1. Cu2ZnO4 [I41/amd], -0.5% biaxial strain in the (100) plane: PBEsol energy relative to the unstrained cell 0.444 meV/atom, mean in-plane stress, positive in tension -0.951 GPa